DFT results

Al₇Ca₆Ir₅ (#193) / r2SCAN / formation energy -0.71 eV/atom